gaseous TiF(OH), name: fluoro(hydroxo)titanium
functional: PBE0-D3(BJ)//ωB97X-D3(BJ)
remark: not checked against measurements
vertical ionization potential: 7.51 eV
ionization energy (adiabatic): 7.30 eV
vertical electron affinity: 0.54 eV
adiabatic electron affinity: 0.56 eV
vertical detachment energy (VDE) of the anion: 0.59 eV

gaseous BMeBr, name: bromo(methyl)boron
functional: r²SCAN-D4//ωB97X-D3(BJ)
remark: not checked against measurements
vertical ionization potential: 8.04 eV
vertical electron affinity: 0.09 eV
adiabatic electron affinity: 0.55 eV
vertical detachment energy (VDE) of the anion: 1.20 eV

gaseous LaCl2(NCO), name: dichloro(isocyanato)lanthanum
functional: ωB97M-V//ωB97X-D3(BJ)
remark: not checked against measurements
vertical ionization potential: 10.62 eV
ionization energy (adiabatic): 9.90 eV
vertical electron affinity: 1.29 eV
adiabatic electron affinity: 1.41 eV
vertical detachment energy (VDE) of the anion: 1.58 eV

gaseous Ir(OAc)2, name: bis(acetato)iridium
functional: ωB97M-V//ωB97X-D3(BJ)
remark: not checked against measurements
vertical ionization potential: 8.19 eV
ionization energy (adiabatic): 7.98 eV
vertical electron affinity: 0.95 eV
adiabatic electron affinity: 1.16 eV
vertical detachment energy (VDE) of the anion: 1.29 eV